calcium thorium vanadium oxide (CaThV$_2$O$_8$) (C2/c, monoclinic) was studied in r²SCAN+U, where its net magnetic moment μ equals 0.00 μB/atom.
SSe$_7$Zn$_8$ (F$\bar{4}$3m, cubic) was studied in HSE06, where its net magnetic moment μ equals 0.00 μB/atom.
intermetallic Mn$_3$Fe$_4$Co$_8$Ni (Pm$\bar{3}$m, cubic) was studied in r2SCAN, where its net magnetic moment μ equals 2.21 μB/atom.
Within r²SCAN+rVV10, AsS$_2$W (P3, trigonal) is found to have a net magnetic moment μ of 0.00 μB/atom.
Within HSE06, Ge$_5$P$_6$ (P2$_1$/m, monoclinic) is found to have a net magnetic moment μ of 0.00 μB/atom.
strontium calcium phosphide (Sr$_2$CaP$_2$) (Cmc2$_1$, orthorhombic) was studied in r²SCAN+rVV10, where its net magnetic moment μ equals 0.00 μB/atom.
tantalum iron phosphide (Ta$_4$FeP) (P4/mcc, tetragonal) was studied in r2SCAN (remark: the magnetic order is undecided), where its net magnetic moment μ equals 0.00 μB/atom.
In3S4 (R-3m) was studied in r2SCAN, where its net magnetic moment μ equals 0.00 μB/atom.
copper gold niobium selenide (Cu$_3$Au$_3$Nb$_2$Se$_8$) (R3m, rhombohedral) was studied in HSE06, where its net magnetic moment μ equals 0.00 μB/atom.
Within r2SCAN, Ca3N (R-3c) is found to have a net magnetic moment μ of 0.00 μB/atom.
lithium cadmium telluride (Li$_2$CdTe$_2$) (P3m1, trigonal) was studied in r²SCAN+rVV10, where its net magnetic moment μ equals 0.00 μB/atom.
KCu2Se2 (I4/mmm) was studied in r2SCAN, where its net magnetic moment μ equals 0.00 μB/atom.
Tb5YN4 (Cm) was studied in r2SCAN (remark: 4f moments left out), where its net magnetic moment μ equals 0.00 μB/atom.
Within r²SCAN+rVV10, Ga$_4$Sb$_2$SeSn (I$\bar{4}$2m, tetragonal) is found to have a net magnetic moment μ of 0.00 μB/atom.
calcium lead selenide (Ca$_3$PbSe$_4$) (Pm$\bar{3}$m, cubic) was studied in r²SCAN+rVV10, where its net magnetic moment μ equals 0.00 μB/atom.
calcium peroxide (Pa$\bar{3}$, cubic) was studied in r2SCAN, where its net magnetic moment μ equals 0.00 μB/atom.
intermetallic Co$_2$ZnGa (I4/mmm, tetragonal) was studied in r2SCAN, where its net magnetic moment μ equals 0.00 μB/atom.
S$_3$SiY$_4$ (I4/mmm, tetragonal) was studied in r2SCAN, where its net magnetic moment μ equals 0.00 μB/atom.
intermetallic AuBi$_2$ (I4/mmm, tetragonal) was studied in optB86b-vdW, where its net magnetic moment μ equals 0.00 μB/atom.
Within r²SCAN+U, Bi2Fe4O9 (Pbam) is found to have a net magnetic moment μ of 0.00 μB/atom.
Within HSEsol, HgCdSi2As4 (I-4) is found to have a net magnetic moment μ of 0.00 μB/atom.
beryllium scandium sulfide (BeSc$_2$S$_4$) (Fd$\bar{3}$m, cubic) was studied in r2SCAN, where its net magnetic moment μ equals 0.00 μB/atom.
Within r2SCAN, AsHTh (P6$_3$/mmc, hexagonal) is found to have a net magnetic moment μ of 0.00 μB/atom.
Ge$_7$Si (Pm, monoclinic) was studied in r2SCAN, where its net magnetic moment μ equals 0.00 μB/atom.